Simulation summary

At the r²SCAN level, ZrNiB4 (Pbam) shows a real part of the dielectric function at 633 nm of 2.4 and an Im(ε) at 633 nm of 16. At the r²SCAN level, MgPt4ZnAl2 (R-3m) shows a DOS at the Fermi level (SOC included) of 0.38 per eV per atom and a spin-orbit-corrected cohesive energy E_coh of 4.72 eV atom⁻¹. At the r²SCAN level, ZnGa12Al6 (R-3) shows a N(EF) of 0.34 per eV per atom. According to r²SCAN, K2ZnP4O12 (Cc) has a hole effective mass at 18° from the a axis of 4.1 m0, a hole effective mass along [010] of 5.7 m0 and a hole effective mass at 18° from the normal to the ab plane of 12 m0. According to r2SCAN shifted to the HSE06 gap, TbDyCu2O2Se2 (P4mm) has a refractive index at 589 nm (E ⊥ c) of 2.81 and a refractive index nc at 589 nm of 2.67. At the r2SCAN+rVV10 level, AgS4 (C2/m) shows a theoretical VBM–CBM gap of 0.00 eV. At the r²SCAN level, Mg3CrN3 (P6_3/mmc) shows a first-neighbor distance r(Cr–N) of 1.77 angstrom and a first-neighbor distance r(Mg–N) of 2.11 angstrom. At the r2SCAN+U level, Mn2Fe3Sb(PO4)6 (R3) shows a K/μ of 2.37, a longitudinal speed of sound of 7.76 km/s, a transverse sound velocity of 4.03 km/s, a mean acoustic wave velocity of 4.51 km/s, a Debye temperature of 579 K and a minimum phonon thermal conductivity of 1.6 W m⁻¹ K⁻¹.